| Crystal | Space group | System | Method | Remark | Result |
|---|---|---|---|---|---|
| TiNbRu2 | P4/mmm, tetragonal | +2.4% shear strain between [100] and [001] | r²SCAN | - | mean distance to the nearest neighbour 2.667 Å; shortest distance from Ru to its first shell of neighbours 2.667 Å; longest distance from Ru to its first shell of neighbours 2.728 Å |
| Y2Zr2Ag | I4/mmm, tetragonal | - | HSE03 | - | density of states within about 0.2 eV of the Fermi level 1.171 states/eV per atom |
| Cu5NiCo2 | I4/mmm | - | GGA-PBEsol | - | formation energy 0.17 eV per atom |
| Pd4Pt | Fmmm, orthorhombic | - | PET-OMat-S (machine-learned potential) | - | volume 15.3 Å³ per atom |
| V3GaO8 | Cm | - | DFT-LDA | - | magnetic moment 0.17 μB per atom |
| Rb5CuSbAs | R3m | - | r²SCAN | - | formation energy -0.44 eV per atom |
| Hf2ZrVN4 | Pmmm, orthorhombic | - | MACE-MPA-0 (machine-learned potential) | - | bulk modulus 250 GPa |
| NiPtPd8Bi2 | C2/m, monoclinic | - | r²SCAN+SOC | - | volume 16.1 Å³ per atom |
| SnPbGe2 | Pmc21, orthorhombic | -1.6% biaxial strain in the (001) plane | GGA-PBEsol | - | density of states within about 0.2 eV of the Fermi level 0.112 states/eV per atom; energy relative to the unstrained cell 5.225 meV/atom; mean in-plane stress, positive in tension -1.780 GPa |
| A15 V3Pt | Pm-3n, cubic | +2.4% biaxial strain in the (001) plane, other dimensions held | r²SCAN | - | mean distance to the nearest neighbour 2.485 Å; shortest distance from V to its first shell of neighbours 2.392 Å; longest distance from V to its first shell of neighbours 2.992 Å |
| Cd2B | P-3m1, trigonal | - | r²SCAN | without LO-TO splitting | highest zone-center phonon 589 cm⁻¹ |
| CsKNb2O6 | R3m | - | HSE | doubtful | hole mass (harmonic mean over directions) 2.087 m_e |